Simulation summary

Within r2SCAN, Co2Ir7Ag2Cu in Pm (remark: doubtful: it includes the strain energy of another functional's geometry) is found to have a mixing enthalpy with respect to Pm Co₉Ag₂Cu and Pm Ir₉Ag₂Cu of -25.07 meV atom⁻¹.